Computed values

| formula | symmetry | system | functional | remark | result |
|---|---|---|---|---|---|
| ReCaB4 | No. 55 | - | DFT-r2SCAN | - | shear elastic modulus 193 GPa; Young's modulus of elasticity 443 GPa |
| Nb3TiC4 | No. 65 | - | DFT (LDA) | - | bulk modulus B_0 322 GPa |
| Sc3InS6 | R3 | - | a search for surface states (r2SCAN+rVV10) | a learned potential puts a cut that couldn't be used 0.38 J/m² lower | computed intrusion of empty surface bands into the bulk gap 0.00 eV; computed extent of occupied surface states into the band gap 0.31 eV; computed total in-gap energy width of surface states 0.31 eV |
| CdCa2N2 | No. 139 | (110) facet | RPBE | - | DFT (RPBE) adsorption energy for H* -0.79 eV |